Computed values

Formula & System & Method & Remark & Initial-state chemical shift of the O 1s binding energy from its mean in the defect-free film [eV] & ΔE$_{B}$(O 1s, initial state) with respect to the same site in the defect-free cell [eV] \\
\hline
Ga-Zn-O in the amorphous phase (Ga:Zn at. ratio 1:2) & O atom (neighbours Ga at 1.92 Å (which has 4 O), Ga at 1.93 Å (4 O), Zn at 1.94 Å (3 O); 2.93 Å from the defect) at an O vacancy holding one H (charge +1; as H on metal; the missing O was bonded to 1 Ga and 3 Zn; nearest metals Ga at 1.9 Å, Zn at 2.0 Å, Zn at 2.5 Å, Zn at 2.6 Å and Zn at 3.5 Å) & r2SCAN & not checked against measurements; a learned potential made the glass; without the cell's charged background, about 0.2 eV higher per unit of positive charge; with the core hole its sign may differ & 0.42 & 0.24 \\
amorphous In-Ga-Zn oxide (In:Ga:Zn = 5:1:6) & O atom (bonded to 2 In and 1 Zn; 3.20 Å from the defect) at interstitial H (charge -1; as a hydroxyl; nearest metals Zn at 2.4 Å, In at 2.4 Å, Zn at 2.4 Å, In at 2.5 Å and Zn at 2.9 Å) & r2SCAN & not checked against measurements; a learned potential made the glass; the structure isn't a minimum in HSE06; it may ionize in a larger cell; metals trap two of the electrons, and in HSE06 such forms are almost never as stable as charge +1; without the cell's charged background, about 0.2 eV higher per unit of positive charge; with the core hole its sign may differ & -0.28 & 0.07 \\
am-InGaZnO$_{4}$ & O atom (bonded to 3 In; 3.09 Å from the defect) at an O vacancy holding one H (charge -1; as H on metal; the missing O was bonded to 3 In and 1 Zn; nearest metals In at 1.7 Å, Zn at 1.7 Å, In at 2.1 Å, In at 2.5 Å and Ga at 3.6 Å) & r2SCAN & not checked against measurements; a learned potential made the glass; it may ionize in a larger cell; metals trap two of the electrons, and in HSE06 such forms are almost never as stable as charge +1; without the cell's charged background, about 0.2 eV higher per unit of positive charge; with the core hole its sign may differ & -0.46 & -0.04 \\
Ga-Zn-O in the amorphous phase (Ga:Zn at. ratio 1:5) & O atom (bonded to 1 Ga and 2 Zn; 3.04 Å from the defect) at an O vacancy holding one H (charge -1; as H on metal; the missing O was bonded to 4 Zn; nearest metals Zn at 1.9 Å, Zn at 2.0 Å, Zn at 2.1 Å, Zn at 2.2 Å and Zn at 3.4 Å) & r2SCAN & not checked against measurements; a learned potential made the glass; it may ionize in a larger cell; metals trap two of the electrons, and in HSE06 such forms are almost never as stable as charge +1; without the cell's charged background, about 0.2 eV higher per unit of positive charge; with the core hole its sign may differ & -0.29 & -0.07 \\
Ga-Zn-O in the amorphous phase (Ga:Zn at. ratio 5:1) & O atom (bonded to 3 Ga; 2.75 Å from the defect) at an O vacancy holding one H (charge +1; as H on metal; the missing O was bonded to 3 Ga; nearest metals Ga at 1.6 Å, Ga at 1.9 Å, Ga at 3.0 Å, Ga at 3.2 Å and Ga at 3.6 Å) & r2SCAN & not checked against measurements; a learned potential made the glass; includes a lasting rearrangement of the glass; without the cell's charged background, about 0.2 eV higher per unit of positive charge; with the core hole its sign may differ & 0.30 & 0.51 \\
In-Ga-O in the amorphous phase (In:Ga at. ratio 1:5) & O atom (bonded to 4 Ga; 2.95 Å from the defect) at interstitial H (charge -1; as H on metal; nearest metals Ga at 1.6 Å, Ga at 1.7 Å, Ga at 2.7 Å, Ga at 3.1 Å and Ga at 3.1 Å) & r2SCAN & not checked against measurements; a learned potential made the glass; usually not the lowest form at this charge; without the cell's charged background, about 0.2 eV higher per unit of positive charge; with the core hole its sign may differ & -0.24 & -0.21 \\
In-Zn-O in the amorphous phase (In:Zn at. ratio 1:2) & O atom (bonded to 2 In and 2 Zn; 2.81 Å from the defect) at an O vacancy holding one H (charge -1; as H on metal; the missing O was bonded to 5 Zn; nearest metals Zn at 1.8 Å, Zn at 1.9 Å, Zn at 2.1 Å, Zn at 2.2 Å and Zn at 2.3 Å) & r2SCAN & not checked against measurements; a learned potential made the glass; it may ionize in a larger cell; metals trap two of the electrons, and in HSE06 such forms are almost never as stable as charge +1; without the cell's charged background, about 0.2 eV higher per unit of positive charge; with the core hole its sign may differ & 0.17 & 0.08 \\
amorphous Ga-Zn oxide (Ga:Zn = 2:1) & O atom (bonded to 2 Ga and 1 Zn; 1.69 Å from the defect) at an O vacancy (charge +2; the missing O was bonded to 2 Ga and 1 Zn; nearest metals Ga at 2.0 Å, Ga at 2.4 Å, Zn at 2.9 Å, Ga at 3.0 Å and Zn at 3.7 Å) & r2SCAN & not checked against measurements; a learned potential made the glass; includes a lasting rearrangement of the glass; without the cell's charged background, about 0.2 eV higher per unit of positive charge; with the core hole its sign may differ & 0.28 & 0.39 \\
amorphous In-Ga oxide (In:Ga = 1:2) & O atom (bonded to 1 In and 2 Ga; to 2 In and 2 Ga without the defect; 1.75 Å from the defect) at interstitial H (charge -1; as a hydroxyl; nearest metals Ga at 2.3 Å, Ga at 2.5 Å, Ga at 2.5 Å, Ga at 2.6 Å and In at 3.0 Å) & r2SCAN & not checked against measurements; a learned potential made the glass; metals trap two of the electrons, and in HSE06 such forms are almost never as stable as charge +1; includes a lasting rearrangement of the glass; without the cell's charged background, about 0.2 eV higher per unit of positive charge; with the core hole its sign may differ & 0.65 & 0.55 \\
In-Ga-O in the amorphous phase (In:Ga at. ratio 2:1) & O atom (bonded to 4 In; 3.87 Å from the defect) at an O vacancy (charge 0; the missing O was bonded to 2 In and 1 Ga; nearest metals In at 1.6 Å, Ga at 1.7 Å, In at 2.6 Å, In at 3.3 Å and In at 3.6 Å) & r2SCAN & not checked against measurements; a learned potential made the glass; with the core hole its sign may differ & -0.01 & -0.06 \\
amorphous Ga2O3 & O atom (bonded to 3 Ga; to 2 Ga without the defect; 2.72 Å from the defect) at an O vacancy with one H 3.0 Å away (charge -1; as H on metal; the missing O was bonded to 3 Ga; the metals nearest to the vacant site are Ga at 1.5 Å, Ga at 1.8 Å, Ga at 2.3 Å, Ga at 3.2 Å and Ga at 3.5 Å) & r2SCAN & not checked against measurements; a learned potential made the glass; metals trap two of the electrons; without the cell's charged background, about 0.2 eV higher per unit of positive charge; with the core hole its sign may differ & -0.87 & 0.22 \\
amorphous In-Ga-Zn oxide (In:Ga:Zn = 1:4:1) & O atom (bonded to 2 Ga and 1 Zn; 3.18 Å from the defect) at an O vacancy (charge +2; the missing O was bonded to 2 Ga and 1 Zn; nearest metals Ga at 2.0 Å, Ga at 2.3 Å, Ga at 2.6 Å, Zn at 2.7 Å and In at 3.4 Å) & r2SCAN & not checked against measurements; a learned potential made the glass; includes a lasting rearrangement of the glass; without the cell's charged background, about 0.2 eV higher per unit of positive charge; with the core hole its sign may differ & 0.13 & 0.20 \\
non-crystalline In–Ga–Zn oxide with [In]:[Ga]:[Zn] = 1:3:2 & O atom (bonded to 2 Ga and 1 Zn; 4.00 Å from the defect) at an O vacancy with one H 2.6 Å away (charge -1; as H on metal; the missing O was bonded to 1 Ga and 3 Zn; the metals nearest to the vacant site are Ga at 1.5 Å, Zn at 1.7 Å, Zn at 1.8 Å, Zn at 3.0 Å and Ga at 3.3 Å) & r2SCAN & not checked against measurements; a learned potential made the glass; metals trap two of the electrons, and in HSE06 such forms are almost never as stable as charge +1; without the cell's charged background, about 0.2 eV higher per unit of positive charge; with the core hole its sign may differ & -0.01 & -0.05 \\
Ga-Zn-O in the amorphous phase (Ga:Zn at. ratio 1:1) & O atom (bonded to 3 Ga; 3.72 Å from the defect) at an O vacancy holding one H (charge +1; as H on metal; the missing O was bonded to 2 Ga and 1 Zn; nearest metals Zn at 1.9 Å, Ga at 2.0 Å, Ga at 3.1 Å, Zn at 3.3 Å and Zn at 3.5 Å) & r2SCAN & not checked against measurements; a learned potential made the glass; without the cell's charged background, about 0.2 eV higher per unit of positive charge; with the core hole its sign may differ & 0.32 & -0.07 \\
In-Zn-O in the amorphous phase (In:Zn at. ratio 2:1) & O atom (bonded to 3 In and 1 Zn; 3.87 Å from the defect) at an O vacancy holding one H (charge -1; as H on metal; the missing O was bonded to 4 In; nearest metals In at 2.0 Å, In at 2.2 Å, In at 2.3 Å, In at 2.6 Å and Zn at 3.5 Å) & r2SCAN & not checked against measurements; a learned potential made the glass; it may ionize in a larger cell; metals trap two of the electrons, and in HSE06 such forms are almost never as stable as charge +1; without the cell's charged background, about 0.2 eV higher per unit of positive charge; with the core hole its sign may differ & -0.48 & 0.02 \\
amorphous In-Ga oxide (In:Ga = 1:1) & O atom (bonded to 3 In and 1 Ga; 3.30 Å from the defect) at interstitial H (charge -1; as a hydroxyl; nearest metals Ga at 2.3 Å, Ga at 2.6 Å, In at 2.6 Å, Ga at 2.6 Å and In at 2.7 Å) & r2SCAN & not checked against measurements; a learned potential made the glass; metals trap two of the electrons, and in HSE06 such forms are almost never as stable as charge +1; includes a lasting rearrangement of the glass; without the cell's charged background, about 0.2 eV higher per unit of positive charge; with the core hole its sign may differ & -0.07 & 0.05 \\